1. MoTi3C4 (R-3m, No. 166): r2SCAN meta-GGA V/N 10 Å3/atom
2. indium thiobromide (Pmmn, No. 59): r²SCAN+rVV10 average electron effective mass 0.54 m0